- bare Mo(110) slab, C atom (bonded to 3 H and C) of intact adsorbed Si(nPr)(OMe)3, 0.65 nm⁻² coverage: r²SCAN ΔSCF on r²SCAN+rVV10 geometries (remark: not checked against measurements; at best metastable, as a reacted form is lower) initial-state part of the C 1s shift (relative to C bonded to 3 H and C in gaseous Si(nPr)(OMe)3, after adding the adsorbate-free surface's work function) 1.84 eV
- amorphous In-Ga-Zn oxide (In:Ga:Zn = 2:3:1), In atom (bonded to 6 O; 3.57 Å from the defect) at interstitial H (charge -1; as H on metal; nearest metals Ga at 1.5 Å, Ga at 2.5 Å, Ga at 2.7 Å, In at 2.9 Å and In at 3.2 Å): DFT-r2SCAN (remark: such values missed their lab check, which had only other elements; a learned potential made the glass; usually not the lowest form at this charge) ¹¹⁵In nuclear quadrupole coupling constant (C_Q) -137 MHz, quadrupolar asymmetry 0.73
- the reaction Mo((CH3)3CN)2(N(CH3)2)2* → Mo((CH3)3CN)2(N(CH3)2)* + N(CH3)2* on Si-terminated tetragonal MoSi2(112) precovered with 4.8 Cl per nm², 1.65 nm² cell: optB88-vdW//rev-vdW-DF2 (remark: the same calculation in rev-vdW-DF2 missed its lab check on clean surfaces' barriers; the surface itself rearranges; the layer rearranges into a higher form than its reference, and a lower one may exist; any barrier to entering the layer is left out) TS energy vs. gas-phase reactant -0.73 eV
- diamond cubic Si, indium-chromium pair (In$_{Si}$–Cr$_{i}$), ground-state configuration in each charge state: DD-r²SCAN relaxation volume for q = +1, E$_{F}$ at the VBM 18.1 Å^3, Ω$_{rel}$ for q = +1 with E$_{F}$ at the conduction-band minimum 15.4 Å^3, minimum dE_f/dε over defect orientations for biaxial tensile strain in the (001) plane, q = +1, E$_{F}$ at the VBM -163 meV/%, largest (most positive) strain derivative of the formation energy among defect orientations, (001) biaxial tension, charge state +1, Fermi level at the valence band maximum -100 meV/%, lowest slope of formation energy vs. tensile strain among defect orientations, uniaxial stress along [110], charge +1, Fermi level at the valence band maximum -94 meV/%, max ∂E$_{form}$/∂ε for [110] uniaxial stress, tension positive, maximum taken over orientations, charge state q = +1, ε$_{F}$ = VBM -17 meV/%
- reaction Sc(acac)2* → Sc(CH3C(O)CHC(CH2)O)(acac)* + H* on Sc/Si-terminated ScSi(010) (axes c < a < b), acac: acetylacetonate: harmonic transition-state theory on RPBE//rev-vdW-DF2 log10 k$_{fwd}$ (s⁻¹) at 200 °C 4.8, log10 k$_{fwd}$ (s⁻¹) at 300 °C 6.3, log10 k$_{fwd}$ (s⁻¹) at 400 °C 7.3, log10 of the reverse rate constant in s⁻¹ at 300 °C, per site at unit coverages 2.0
- CF$_{4}$ on the clean Ti-terminated TiN(111) surface, adsorbed without dissociation, 1.08/nm²: r²SCAN+rVV10 (remark: the slab's magnetism is unchecked; the slab's magnetism is probably much exaggerated) net QTAIM charge of the adsorbate -0.06 e, adsorbate-induced work-function shift, Δφ -0.17 eV, absolute net spin population of the adsorbate from Hirshfeld analysis 0.04 μB
- amorphous In-Ga-Zn-O (In:Ga:Zn = 2:1:3), O atom (bonded to 3 In and 1 Ga; 2.76 Å from the defect) at interstitial H (charge -1; as a hydroxyl; nearest metals Zn at 2.4 Å, Ga at 2.4 Å, In at 2.6 Å, In at 2.8 Å and Zn at 3.0 Å): LAK on r²SCAN geometries (remark: such values missed their lab check; a learned potential made the glass; metals trap two of the electrons, and in HSE06 such forms are almost never as stable as charge +1) ¹⁷O quadrupolar coupling constant C_Q -3.00 MHz
- Si-Si bond scission by HF(aq) in Si(OH)$_{3}$-Si(SiH$_{3}$)(GeH$_{3}$)$_{2}$ (a molecular model of SiGe), 3 additional explicit H₂O, etchant at 1 mol L⁻¹, associative reaction path: ωB97M-V/SMD//B3LYP-D4 (remark: this method missed its lab check) overall free-energy barrier ΔG‡ (25 °C, largest climb from the reactants or any earlier minimum) 54.5 kJ mol⁻¹, base-10 logarithm of the per-bond Eyring rate in s⁻¹ at 25 °C and an etchant concentration of 1 mol L⁻¹ 3.3, log_10 of the per-bond second-order Eyring rate constant (M⁻¹ s⁻¹) at 25 °C in the dilute limit 3.3
- a regular Ge-Ge bond near the interface of nitrided GeO2 on Ge(001), 1.1 Å into the Ge from interface 2, total charge 0, reaction: among the atoms of Ge-Ge + NH3, a step that breaks Ge-N, Ge-Ge and N-H and forms Ge-H, Ge-H, Ge-O and Ge-N: RPBE (remark: one path at one site in one model; a more direct path may be much lower; an end point may not be fully relaxed; more than one step, with one saddle converged; the path dips below its start; not checked against measurements) forward activation energy 1.66 eV
- Sr-doped monoclinic HfO$_{2}$ (P21/c) with Sr on 6.25% of cation sites and charge-compensating vacancies on 3.12% of O sites, lattice-matched to the polar phase's (111) plane under +2% biaxial strain, own minimum-energy orientation, cation disorder from a single Hf$_{30}$Sr$_{2}$O$_{62}$ SQS: HSE06 on r²SCAN+rVV10 geometries (remark: not checked against measurements; the polar phase is strongly distorted) energy difference from the polar Pca2_1 film, E − E$_{film}$(Pca2_1) 24.2 meV per formula unit
- bare Cu(111) slab, C atom (bonded to O and Co) of intact adsorbed Co(CO)3(NO), 1.14 nm⁻² coverage: PBEsol ΔSCF on r²SCAN+rVV10 geometries (remark: not checked against measurements) C 1s CLS with the bare substrate's work function added, vs. gaseous Co(CO)$_{3}$(NO) (C site bonded to O and Co) -2.62 eV
- a single Sn adatom on bare RuO2(110), unreacted with the surface: r²SCAN+rVV10 (remark: this method missed its lab check; the slab's magnetism may be an artefact) adsorption energy relative to the isolated gas-phase atom (positive = exothermic) 4.24 eV
- SiC (F-43m), in biaxial tension in (100), equal strains in the plane, free along its normal: RPBE (remark: not checked against measurements) first-peak true stress of the perfect crystal in biaxial tension 48.7 GPa, nominal equibiaxial strain at the stress maximum 28 %
- bare Ir(111), loss peak (mostly the antisymmetric deformation of CH3 bonded to N) in the infrared difference spectrum (after less before, reacting groups only, field normal to the surface, 20 cm-1 line width) of the step NMe2* + H* → HNMe2 (earlier: HNMe2 dissociates at a bond to H), 1.0 nm² cell: r²SCAN+rVV10 (remark: not checked against measurements; the product may have lower forms) IR int. loss (normalized per cell, height-matched single line) 3.8 km/mol
- amorphous In-Ga-Zn-O (In:Ga:Zn = 1:4:1), Ga atom (neighbours O at 1.88, 1.89, 2.02 and 2.06 Å; H at 1.66 Å; nearest metal Zn at 3.04 Å; 1.66 Å from the defect) at interstitial H (charge -1; as H on metal; nearest metals Ga at 1.7 Å, Ga at 1.8 Å, Ga at 2.6 Å, Zn at 2.7 Å and In at 3.1 Å): DFT-r2SCAN (remark: not checked against measurements; a learned potential made the glass; usually not the lowest form at this charge; without the cell's charged background, about 0.2 eV higher per unit of positive charge; with the core hole its sign may differ) ΔE$_{B}$(Ga 1s, initial state) with respect to the pristine-film Ga average 0.22 eV, Ga 1s binding energy shift without final-state effects, relative to the same atom in the absence of the defect 0.06 eV
- rhombohedral LaAlO3 (R-3c), Si migration by the interstitial mechanism, path: the lowest for long-range travel, charge 0: DFT-HSE06 (remark: rough, as the host's stress is far from linear; depends on the cell's size; a rival form or path lies close; not checked against measurements) volume of migration, defined as +∂E$_{m}$/∂p 13.6 Å^3, dE_m/dε for in-plane biaxial strain, (001) plane (ε > 0 in tension) -330 meV/%, lower limit over orientations of the slope of hopping barrier versus tensile strain, uniaxial loading along [100] -260 meV/%, maximum strain derivative of the migration barrier over orientations, uniaxial stress along [100] (tensile strain positive) 107 meV/%
- RuSi (Pm$\bar{3}$m, no. 221), bromine interstitial (Br$_{i}$), p(Br$_{2}$) = 1 bar, compound formation neglected: PBEsol on rescaled r²SCAN geometries (remark: not checked against measurements; the small cell strains the interstitial, raising its energy) log₁₀ c$_{eq}$ (dissolved Br atoms per host atom, T = 100 °C) -143.8, log₁₀ c$_{eq}$ (dissolved Br atoms per host atom, T = 400 °C) -81.3, log₁₀ c$_{eq}$ (dissolved Br atoms per host atom, T = 800 °C) -52.3
- hydroxylated α-Al$_{2}$O$_{3}$(0001) slab bearing 15.3 bridging OH per square nanometer of surface, band of the O-H stretch of hydrogen-bonded OH bonded to two Al (the lower in wavenumber of 2 such; 2 modes per cell) at the reacting site before the step O-SiMe3* + TiCl4 → O-TiCl3* + SiMe3Cl (earlier: SiMe3(NMe2) binds at O-H and loses NMe2 as HNMe2), 1.4 nm² per periodic cell: rev-vdW-DF2 (remark: not checked against measurements) out-of-plane IR intensity per cell 2.0 km/mol
- monoclinic HfO$_{2}$, niobium-nitrogen pair (Nb$_{Hf}$–N$_{i}$), ground-state configuration in each charge state: DD-r²SCAN (remark: the pair may not be bound; not checked against measurements) relaxation volume for q = +3, E$_{F}$ at the VBM -0.4 Å^3, Ω$_{rel}$ for q = +3 with E$_{F}$ at the conduction-band minimum 3.4 Å^3
- unsupported (0001) slab of corundum-type α-Al$_{2}$O$_{3}$ (space group R$\bar{3}$c) containing 7 cation layers, 1 substitutional Sc on Al sites per 78 Å² cell, first cation layer, no adsorbates, 2×2 in-plane supercell, hkl relative to a 4.8 Å × 4.8 Å × 13.0 Å cell: LDA on r²SCAN+rVV10 geometries (remark: not checked against measurements) solution energy (taking up bixbyite Sc2O3 and giving off corundum) 0.307 eV per Sc, doping-induced shift of the dopant-side vacuum level relative to the far-side vacuum level -0.87 eV
- amorphous Si$_{3}$N$_{4}$ with NH$_{2}$ and NH surface densities of 4.3 and 4.3 nm⁻², etch step (*N)2Si(OH)2 + H2O(g) → (*N)Si(OH)3 + *NH (H2O breaking the Si-N back bond, with a neighbouring group of the surface as the proton's relay; once the site has reacted with 1 H2O), 1.16 nm² slab cell, reaction at the Si with starting bonds of 1.65 and 1.66 Å to O and 1.74 and 1.74 Å to N, of which the 1.74 Å one is cleaved: transition-state theory on HSE06-D3(BJ)//r²SCAN+rVV10 (remark: r2SCAN+rVV10 missed its lab check on barriers; its edge-sharing tetrahedra may be unusually reactive; one patch of a glass that a learned potential made; one site of one small amorphous model; the surface is metastable, as it has a lower form) log10(r/s⁻¹) for barrier crossing per vacant site from the gas at 1 Torr and 25 °C -9.5, log10(r/s⁻¹) for barrier crossing per vacant site from the gas at 1 Torr and 250 °C -4.2, log10(r/s⁻¹) for barrier crossing per vacant site from the gas at 1 Torr and 600 °C -1.3, log10 of the forward rate constant (s⁻¹) at 25 °C, starting from the adsorbed reactant -9.5, log10 of the forward rate constant (s⁻¹) at 250 °C, starting from the adsorbed reactant 0.5, log10 of the forward rate constant (s⁻¹) at 600 °C, starting from the adsorbed reactant 5.8
- isolated Mo adatom on Pt(111) at an A step (square microfacet): r²SCAN+rVV10 (remark: the adatom is metastable, as it's lower once it enters or rearranges the surface; functionals disagree on its spin; the slab's magnetism may be an artefact) step attachment energy at the ascending step edge, relative to the terrace (negative if bound to the step) -1.513 eV
- Hf(NH)Br$_{3}$(ads) on HfN(100) with Hf/N termination: r²SCAN+rVV10//rev-vdW-DF2 (remark: the same calculation in rev-vdW-DF2 missed its lab check) ΔE$_{f}$ [Hf(s), HBr(g), NH$_{3}$(g), H$_{2}$(g) reference] -10.12 eV
- interfacial Zn at coincident Mo(110)/TiN(001), one solute atom per 0.84 nm², with TiN strained -1.9% and -4.1% to fit a 12:10 surface-cell match at 26.2° rotation: DFT-r2SCAN (remark: not checked against measurements; an idealized interface, with no sites tried inside the TiN; the fracture surfaces are metastable) free-surface segregation energy, solute on the TiN fracture surface, referenced to a substitutional site in bulk molybdenum (negative if bound) 0.75 eV